## O6 Se2 Si1 [P2₁/c]
GGA-PBEsol results
remark: doubtful
CBM effective mass: 1.33 m₀